DFT results

We ran HSE on BaSrCa₂Bi₂S [No. 42] and found that its mixing enthalpy with respect to I4/mmm Sr₂Ca₂Bi₂S and I4/mmm Ba₂Ca₂Bi₂S is 1.714 meV per atom.